[r2SCAN] amorphous mixed oxide of indium, gallium and zinc in the atomic proportions 1:4:1, Ga atom (bonded to 4 O; 3.62 Å from the defect) at an O vacancy (charge +2; the missing O was bonded to 2 Ga and 1 Zn; nearest metals Ga at 2.3 Å, Zn at 2.4 Å, Ga at 2.6 Å, Ga at 3.5 Å and Ga at 3.6 Å) (remark: not checked against measurements; a learned potential made the glass; without the cell's charged background, about 0.2 eV higher per unit of positive charge; with the core hole its sign may differ): ΔEB(Ga 1s, initial state) with respect to the pristine-film Ga average = 0.37 eV, initial-state contribution to the Ga 1s binding energy shift, referenced to the same atom with no defect present = 0.12 eV
[HSE06] orthorhombic disilicon dinitride oxide (Cmc21), point defect Sc_Si, charge 0, spin 1/2, about C1 symmetry, nucleus: O with 2 Si at 1.61 to 1.64 Å, 2.64 Å from the atom with the most spin: a_iso(¹⁷O) = -13.2 MHz, A_dip(¹⁷O) (A∥ = A_iso + 2A_dip) = -4.67 MHz, nuclear quadrupole coupling constant of ¹⁷O = -5.22 MHz, asymmetry parameter of the electric-field-gradient (EFG) tensor = 0.22, Voronoi spin population of the atom = 0.025 electrons, atomic s spin population ρs (PAW sphere) = 0.002 electrons
[ωB97M-V//r²SCAN+rVV10] HBr adsorbed on Ge(111)-(1×1)-Cl with monolayer Cl termination of the top Ge atoms, molecularly adsorbed at 0.80 per nm² (remark: not checked against measurements): E_ads (negative for stable adsorption) = -0.16 eV
[LAK on r²SCAN geometries] amorphous mixed oxide of indium, gallium and zinc in the atomic proportions 3:2:1, O atom (bonded to 2 In and 1 Ga; 3.35 Å from the defect) at an O vacancy (charge +2; the missing O was bonded to 2 In and 1 Ga; nearest metals Ga at 2.1 Å, In at 2.4 Å, In at 2.4 Å, In at 3.5 Å and Ga at 3.7 Å) (remark: such values missed their lab check; a learned potential made the glass): ¹⁷O quadrupole coupling constant (C_Q) = 5.06 MHz
[RPBE] a single In adatom at an A step (with a square microfacet) of Ru(0001): E_step − E_terrace (adatom at the lower step edge) = -0.738 eV
[r2SCAN] non-crystalline Ga2O3, O atom (bonded to 3 Ga at 1.84 to 1.94 Å) (the 2nd highest in coupling of 3 such), melt-quench model no. 7, without defects (remark: such values missed their lab check; a learned potential made the glass): ¹⁷O quadrupole coupling constant (C_Q) = 6.22 MHz, EFG tensor asymmetry = 0.57
[r2SCAN] ferroelectric lithium niobate, point defect Cu_Nb (remark: this charge state isn't settled): dNN(Cu–O) at q = +4 = 1.78 Å, Cu displacement from the ideal lattice site, charge state +4 = 0.66 Å, dNN(Cu–O) at q = +1 = 1.89 Å, Cu displacement from the ideal lattice site, charge state +1 = 0.49 Å
[HSE06] quartz-type germanium dioxide, Hf_Ge–V_O complex, most stable geometry for each charge state (remark: not checked against measurements): formation energy change ΔE_form at the VBM for defect charge +2 and a -1.5% hydrostatic change in cell volume = 20 meV, formation energy change ΔE_form at the VBM for defect charge +2 and a +1.5% hydrostatic change in cell volume = -15 meV, E_form(ε_biax = -2%) − E_form(ε_biax = 0), (001) plane, q = +2, EF = EV = 3 meV, E_form(ε_biax = +2%) − E_form(ε_biax = 0), (001) plane, q = +2, EF = EV = 45 meV, change in defect formation energy at -1% strain under uniaxial stress along [100] for charge state +2, most favorable orientation, Fermi level at the VBM = -12 meV, change in defect formation energy at +1% strain under uniaxial stress along [100] for charge state +2, most favorable orientation, Fermi level at the VBM = 9 meV
[ωB97M-V/C-PCM//B3LYP-D4] the aqueous cleavage of the Sc-O bond of Sc(OH)2(H2O)-OSi(OH)3 (a cluster model of a silicate of Sc) by acid hydrolysis with H3O⁺, 3 further explicit waters, etchant at 1 mol/L, hydrolysis (remark: this method missed its lab check; the change with temperature is unreliable; the metal has fewer neighbors than in many solids, so may react far more easily than its film; the metal may hold too few waters; ωB97M-V's barriers on metals are below measured ones; forms with a further bridge, which can be much lower, were left out): base-10 logarithm of the per-bond Eyring rate in s⁻¹ at 80 °C and an etchant concentration of 1 mol L⁻¹ = 3.1, base-10 logarithm of the per-bond Eyring rate in s⁻¹ at 160 °C and an etchant concentration of 1 mol L⁻¹ = 4.7
[r²SCAN on r²SCAN+rVV10 geometries] BSG oxide with a 4:15 B-to-Si atomic ratio (simulation cell Si30B8O72), reaction Si-O + H2 → Si-H + H-O of one molecule with one Si-O bond, one typical bond, r = 1.63 Å, θ(Si–O–Si) = 124°, nearest neighbors of attacked Si: 4 O, of leaving O: 2 Si (remark: not checked against measurements; the glass is a bond-switching model): relative energy ΔE of the reactant complex (free gas + empty glass = 0) = -0.03 eV
[rev-vdW-DF2//r²SCAN+rVV10] CF2 adsorbed on fluorinated MgO(111), with 13.1 bridging F per nm², coverage 1.09 per nm², intact (remark: not checked against measurements): E_ads (negative for stable adsorption) = -0.11 eV
[r²SCAN with HSE06 band edges] monoclinic ScAl7N8 (Cm), point defect W_i, alloy with an ordered atomic arrangement (remark: a lower state may be missing; spin-orbit coupling matters here, and is left out; less sure for a partly filled d or f shell; a charge may not be stable; the host's gap may be too narrow): (0/-) level relative to the valence band maximum = 4.78 eV, (0/-) level's depth below the conduction band minimum = 0.56 eV, (-/2-) level relative to the valence band maximum = 4.79 eV, (-/2-) level's depth below the conduction band minimum = 0.55 eV
[harmonic transition-state theory on r²SCAN+rVV10//rev-vdW-DF2] formation of SiH3SiH2SiH2* and HF* from Si3H8* and F* on Si-terminated MoSi2(10-11) (hexagonal phase) (remark: the same calculation in rev-vdW-DF2 missed its lab check on barriers; the surface itself rearranges): log10 of the forward rate constant in s⁻¹ at 200 °C, per site at unit coverages = -3.7, log10 of the forward rate constant in s⁻¹ at 300 °C, per site at unit coverages = -0.9, log10 of the forward rate constant in s⁻¹ at 400 °C, per site at unit coverages = 1.0
[r²SCAN+rVV10] surface obtained by adsorbing 1.6 HCl per nm² on the bare (001) face of anatase TiO2, removal of one surface atom as H2O(g), periodic surface cell, 1.28 nm² in area (remark: not checked against measurements; a rebuilt layer, which a real surface needn't reach; an upper bound; the starting surface has a lower form): removal energy of the most easily removed site found, with surface species providing any ligands = 2.10 eV
[RPBE on rescaled r²SCAN geometries] orthorhombic rhodium silicide (Pnma), C bound to the Rh vacancy, C coordinated by 4 Si and 1 Rh, host Si displaced from the lattice sites (remark: not checked against measurements): interstitial C–vacancy binding energy without zero-point correction (positive = attractive) = 1.67 eV, vacancy trap binding energy for the carbon interstitial (attraction positive, r2SCAN ZPVE included) = 1.67 eV
[LDA on r²SCAN+rVV10 geometries] RuAl(110)/wz-ZnO(0001)/RuAl(110) stack in short circuit, monodomain ferroelectric 8 cation layers thick, CsCl-type RuAl constrained to its in-plane lattice, abrupt interfaces (remark: the same calculation in r2SCAN+rVV10 missed its lab check; the electrode is strained by up to 6.2%; an electrode reconstructed; carriers spilled into the film in r2SCAN+rVV10, so barriers and fields reflect a pinned band edge, not the interface; includes any change in the interface's bonding): ΔφBn on switching P from pointing toward the electrode to pointing away from it = -1.01 eV
[r²SCAN on HSE06 geometries] aluminum nitride, B_Al–Zr_Al complex, charge 0, spin 1/2, about C1 symmetry, nucleus: Zr with 5 N at 2.08 to 2.77 Å, part of the defect and with the most spin (remark: not checked against measurements): ⁹¹Zr quadrupole coupling constant CQ = -24.6 MHz
[rev-vdW-DF2] W(110) bearing 0.5 ML O at threefold hollow sites in a (2×1) arrangement, band of the Hf-Cl stretch of Cl bonded to Hf (one mode per cell) at the reacting site after the step HfCl4 → HfCl3* + Cl*, computational cell 1.1 nm² in area (remark: such values missed their lab check in r2SCAN+rVV10; the product may have lower forms): harmonic vibrational wavenumber ν̃ = 369 cm-1
[r²SCAN+rVV10] OH-terminated α-cristobalite SiO2(101) with 4.9 OH nm⁻² as single silanols, reaction OH* + tBuOH → OtBu* + H2O (surface group's replacement), simulation box cross-sectional area: 1.63 nm2 (remark: not checked against measurements): E(pre-reaction complex) − E(surface) − E(gas-phase reactant) = -0.97 eV, ΔE from infinitely separated reactants to infinitely separated products = -0.13 eV, energy of reaction ΔEr at the most favourable site studied (reactants and products both separated) = -0.21 eV, reaction energy ΔEr before product desorption, referenced to the separated reactants = -0.78 eV, E_des of the gas-phase product = 0.65 eV
[RPBE at r²SCAN's lattice] rhombohedral perovskite lanthanum aluminate, Hf_Al–H_i complex, C1 geometry, q = +1 (remark: may depend on the cell's size and k-points): bond length r(H–O) in the defect centre = 1.630 Å
[HSE06 on r²SCAN geometries] amorphous mixed oxide of indium, gallium and zinc in the atomic proportions 1:3:6, O atom (bonded to 1 In and 2 Zn at 1.93 to 2.00 Å), melt-quench model no. 8, without defects (remark: such values missed their lab check; a learned potential made the glass): ¹⁷O quadrupole coupling constant (C_Q) = 5.11 MHz
[rev-vdW-DF2] reaction Rh(CH2CHCHCH2)(Cp)* → Rh(Cp)* + CH2CHCHCH2* on Rh(211) precovered with 7.9 NH per nm², slab area 1.78 × 10⁻¹⁴ cm² per cell (remark: this method missed its lab check on clean surfaces' barriers): forward barrier Ea,fwd, referenced to the adsorbed reactant = 0.64 eV, ETS relative to the gas-phase reactant = -0.32 eV
[LAK on r²SCAN geometries] amorphous mixed oxide of indium, gallium and zinc in the atomic proportions 1:1:2, O atom (bonded to 2 In, 1 Ga and 1 Zn; 3.89 Å from the defect) at an O vacancy (charge 0; the missing O was bonded to 1 In and 2 Zn; nearest metals Zn at 1.9 Å, Zn at 2.0 Å, Ga at 2.7 Å, In at 2.7 Å and Zn at 3.5 Å) (remark: such values missed their lab check; a learned potential made the glass): ¹⁷O quadrupole coupling constant (C_Q) = -1.85 MHz
[LAK on r²SCAN geometries] amorphous mixed oxide of indium, gallium and zinc in the atomic proportions 4:2:3, O atom (bonded to 3 In and 1 Ga; 2.70 Å from the defect) at an O vacancy holding one H (charge -1; as H on metal; the missing O was bonded to 2 In and 1 Ga; nearest metals In at 1.8 Å, In at 1.8 Å, Ga at 2.1 Å, In at 3.1 Å and Ga at 3.2 Å) (remark: such values missed their lab check; a learned potential made the glass; it may ionize in a larger cell; metals trap two of the electrons, and in HSE06 such forms are almost never as stable as charge +1): ¹⁷O quadrupole coupling constant (C_Q) = -2.32 MHz
[r²SCAN+rVV10] a-SiC:H with 42 at.% H (modeled as Si40C44H60), reaction Si-CH3 + H2S → Si-SH + CH4 of one molecule with one Si-CH3 bond, one site picked for a low TS, d(Si–C) = 1.85 Å, CN(attacked Si) = 4 C, CN(leaving C) = 3 H + 1 Si, angles to the bond at C = 105°, 111°, 116° (remark: the glass is a bond-switching model): zero-point correction ΔE_ZPE for the intact molecule adjacent to the bond before reaction (vs. isolated molecule and pristine glass) = 0.09 eV, zero-point energy correction to the transition-state energy relative to the free gas and the empty glass = 0.05 eV, ZPE of products minus ZPE of reactants (free gas and empty glass as reactants, by-product removed to the gas phase) = 0.07 eV
[r²SCAN-D4//ωB97X-D3(BJ)] gas-phase dissociative electron attachment e⁻ + Pd(OH)(hfac) → Pd(hfac) + OH⁻, hfac: hexafluoroacetylacetonato (remark: not checked against measurements): reaction threshold energy from thermochemistry at 0 K = 0.98 eV
[r²SCAN+rVV10] rock-salt AlN co-doped with 8.33 at.% Sr and 8.33 at.% Ge (cation basis), zero pressure, one Al40Sr4Ge4N48 SQS: mean qB(Al) = 2.52 e, mean qB(Ge) = 2.08 e, mean qB(Sr) = 1.38 e, mean qB(N) = -2.39 e
[BEEF-vdW on rev-vdW-DF2 geometries] bare Al(111), ordered monolayer of the alkyne C8H6 (R-C≡CH → RCC* + ½ H2, R = phenyl), 3.63 molecules per nm², 1 per cell (remark: this kind of calculation missed its lab check; such changes were mostly too negative; a thicker slab binds a little more weakly): ΔΦ = -0.95 eV
[all-electron r²SCAN ΔSCF on r²SCAN+rVV10 geometries] gaseous germanium tetrabromide (GeBr4), Br atom (bonded to Ge; one of 4 alike), gas phase, single molecule: ΔBE(Br 3d5/2) vs. Br bonded to H in HBr(g) = -0.92 eV
[TASK] P_C near the interface of SiO2 with the polar (0001) and (000-1) faces of 4H-SiC, 3.8 Å deep in 4H-SiC, interface 1, Si-face (0001) 4H-SiC/SiO2 (remark: one site in one model; shallow levels aren't counted): equilibrium charge state for EF = E_VBM of 4H-SiC = 1 e, most stable charge state when EF lies at the CBM of 4H-SiC = 0.00 e
[r²SCAN on HSE06 geometries] cubic diamond (carbon), Mg_C–V_C complex, charge -1, spin 3/2, about C2h symmetry, nucleus: C with 4 C at 1.49 to 1.55 Å, 1.49 Å from the atom with the most spin, mean of 4 alike (remark: the ground state is unsure): Voronoi spin population of the atom = -0.006 electrons
[HSE06 on r²SCAN geometries] amorphous mixed oxide of indium, gallium and zinc in the atomic proportions 2:1:1, O atom (bonded to 3 In at 2.01 to 2.18 Å), melt-quench model no. 8, without defects (remark: such values missed their lab check; a learned potential made the glass): ¹⁷O quadrupole coupling constant (C_Q) = 4.65 MHz